Simulation summary

crystal, symmetry, case, functional, result
Cd2SnBr6, C2/m, "2D slab, 2 layers", HSE06+D3, electron affinity χ 3.52 eV
Ni5AuCo2, I4/mmm, -, DFT-PBEsol, density of states N(E) averaged over approximately EF ± 0.4 eV 1.414 states/eV per atom; spin polarization P close to the Fermi level -74.66 %; highest spin moment of any atom 1.735 μB
NiAuSn4, P21/c, "(001) slab, 6.6 Å film", DFT-PBEsol, density of states N(E) averaged over approximately EF ± 0.2 eV 0.468 states/eV per atom
keithconnite (Pd20Te7), -, "B dopant on a Te site (12-fold site), 1 in 7", DFT-r2SCAN, ΔE_sub 1.73 eV
Cd2SnSiAs4, I-4, "(100) slab, 6.0 Å film", DFT-HSE06, theoretical bandgap 1.34 eV
HgZn2Se2Te, P3m1, "(11-20) surface, 4.2 Å film", MACE-MPA-0 (machine-learned potential), surface energy σ 0.13 J/m2
Mg2HgZnSe4, I-42m, "(100) slab, 8.9 Å film", HSEsol, theoretical smallest direct gap 1.890 eV
Ta4N5, I4/m, "Sb dopant on a Ta site, 1 in 16", DFT-HSE06, density of states N(E) averaged over approximately EF ± 0.4 eV 0.140 states/eV per atom